With BEEF-vdW on rev-vdW-DF2 geometries, we obtain for an ordered monolayer of the thiol C4H10S (R-SH → RS* + ½ H2, R = butyl) on unmodified palladium (111) (areal density 3.81 nm⁻², 1-molecule supercell) (remark: not checked against measurements; r2SCAN+rVV10's magnetism here may be an artefact) a reaction energy per molecule (from the uncoated surface and the gas, negative if favourable) of -1.32 eV and a work function of the uncoated surface of 5.48 eV. Calculations on an ordered monolayer of the thiol C8H18S (R-SH → RS* + ½ H2, R = octyl) on unmodified aluminum (111) (areal density 3.63 nm⁻², 1-molecule supercell) with rev-vdW-DF2 (remark: not checked against measurements; a thicker slab binds a little more weakly) yield a reaction energy per molecule (from the uncoated surface and the gas, negative if favourable) of -1.86 eV and a reaction energy per area (from the uncoated surface and the gas, negative if favourable) of -6.7 eV/nm². Calculations on an ordered monolayer of the amine C10H6F17N (R-NH2 → RNH2*, R = 1H,1H,2H,2H-perfluorodecyl) on bare Re(0001) (3.05 molecules per nm², 1 per cell) with r2SCAN+rVV10 on rev-vdW-DF2 geometries (remark: not checked against measurements) yield a reaction energy per molecule (from the uncoated surface and the gas, negative if favourable) of -2.04 eV and a work function of the uncoated surface of 5.17 eV. Calculations on an ordered monolayer of the carboxylic acid C12H22O2 (R-COOH → RCOO* + H*, R = undec-10-enyl, H* on a surface anion) on clean TiO2 anatase (101) (areal density 5.17 nm⁻², 2-molecule supercell) with rev-vdW-DF2 (remark: not checked against measurements) yield a reaction energy per molecule (from the uncoated surface and the gas, negative if favourable) of -1.95 eV and a reaction energy per area (from the uncoated surface and the gas, negative if favourable) of -10.1 eV/nm². Calculations on an ordered monolayer of the alkyne C20H38 (R-C≡CH → RCC* + ½ H2, R = octadecyl) on unmodified iridium (111) (areal density 4.49 nm⁻², 2-molecule supercell) with BEEF-vdW on rev-vdW-DF2 geometries (remark: not checked against measurements; a thicker slab probably binds a little more strongly) yield a reaction energy per molecule (from the uncoated surface and the gas, negative if favourable) of -2.30 eV. Calculations on an ordered monolayer of the alkyne C8H6 (R-C≡CH → RCC* + ½ H2, R = phenyl) on adsorbate-free NiAl(110) (areal density 3.46 nm⁻², 2-molecule supercell) with optB88-vdW on rev-vdW-DF2 geometries (remark: not checked against measurements) yield a reaction energy per molecule (from the uncoated surface and the gas, negative if favourable) of -1.47 eV. With BEEF-vdW on rev-vdW-DF2 geometries, we obtain for an ordered monolayer of the phosphonic acid C10H6F17O3P (R-PO(OH)2 → RPO3H* + H*, R = 1H,1H,2H,2H-perfluorodecyl, H* on a surface anion) on unpassivated (10-10) face of wurtzite ZnO (areal density 2.98 nm⁻², 1-molecule supercell) (remark: not checked against measurements) a reaction energy per molecule (from the uncoated surface and the gas, negative if favourable) of -3.83 eV. Calculations on an ordered monolayer of the thiol C18H38S (R-SH → RS* + ½ H2, R = octadecyl) on unmodified tantalum (110) (areal density 5.21 nm⁻², 2-molecule supercell) with rev-vdW-DF2 (remark: not checked against measurements) yield a reaction energy per molecule (from the uncoated surface and the gas, negative if favourable) of -4.04 eV, a reaction energy per area (from the uncoated surface and the gas, negative if favourable) of -21.1 eV/nm² and a work function of the uncoated surface of 5.02 eV. With rev-vdW-DF2, we obtain for an ordered monolayer of the alcohol C8H18O (R-OH → RO* + ½ H2, R = octyl) on unmodified molybdenum (110) (areal density 3.58 nm⁻², 1-molecule supercell) (remark: not checked against measurements) a reaction energy per molecule (from the uncoated surface and the gas, negative if favourable) of -2.32 eV, a reaction energy per area (from the uncoated surface and the gas, negative if favourable) of -8.3 eV/nm² and a work function of the uncoated surface of 4.86 eV. Calculations on an ordered monolayer of the carboxylic acid C19H38O2 (R-COOH → RCOO* + H*, R = octadecyl, H* on a surface anion) on bare tetragonal SrTiO3(001), TiO2-ended (areal density 3.3 nm⁻², 1-molecule supercell) with optB88-vdW on rev-vdW-DF2 geometries (remark: not checked against measurements) yield a reaction energy per molecule (from the uncoated surface and the gas, negative if favourable) of -4.37 eV. Calculations on an ordered monolayer of the alkene C10H20 (Ge-H* + R-CH=CH2 → Ge-CH2CH2R*, R = octyl) on Ge(111) surface whose outermost atoms are each bonded to one terminal H (areal density 4.81 nm⁻², 2-molecule supercell) with BEEF-vdW on rev-vdW-DF2 geometries (remark: not checked against measurements) yield a reaction energy per molecule (from the uncoated surface and the gas, negative if favourable) of -1.56 eV. With optB88-vdW on rev-vdW-DF2 geometries, we obtain for an ordered monolayer of the carboxylic acid C8H8O2 (R-COOH → RCOO* + ½ H2, R = benzyl) on unmodified silver (111) (areal density 3.47 nm⁻², 1-molecule supercell) (remark: not checked against measurements) a reaction energy per molecule (from the uncoated surface and the gas, negative if favourable) of -0.98 eV. With r2SCAN+rVV10 on rev-vdW-DF2 geometries, we obtain for an ordered monolayer of the carboxylic acid C7H5F9O2 (R-COOH → RCOO* + ½ H2, R = 1H,1H,2H,2H-perfluorohexyl) on unmodified copper (100) (areal density 2.63 nm⁻², 1-molecule supercell) (remark: not checked against measurements) a reaction energy per molecule (from the uncoated surface and the gas, negative if favourable) of -1.68 eV and a work function of the uncoated surface of 4.67 eV. With optB88-vdW on rev-vdW-DF2 geometries, we obtain for an ordered monolayer of the amine C10H6F17N (R-NH2 → RNH2*, R = 1H,1H,2H,2H-perfluorodecyl) on bare α-Al2O3(1-102) (2.74 molecules per nm², 2 per cell) (remark: not checked against measurements) a reaction energy per molecule (from the uncoated surface and the gas, negative if favourable) of -2.97 eV. Calculations on an ordered monolayer of the alcohol C4H10O (R-OH → RO* + ½ H2, R = butyl) on unmodified rhodium (111) (areal density 5.36 nm⁻², 1-molecule supercell) with optB88-vdW on rev-vdW-DF2 geometries (remark: not checked against measurements) yield a reaction energy per molecule (from the uncoated surface and the gas, negative if favourable) of -0.66 eV. With rev-vdW-DF2, we obtain for an ordered monolayer of the thiol C6H6S (R-SH → RS* + H*, R = phenyl, H* on a surface anion) on adsorbate-free AlN(10-10) (areal density 3.24 nm⁻², 1-molecule supercell) (remark: not checked against measurements) a reaction energy per molecule (from the uncoated surface and the gas, negative if favourable) of -3.35 eV and a reaction energy per area (from the uncoated surface and the gas, negative if favourable) of -10.8 eV/nm².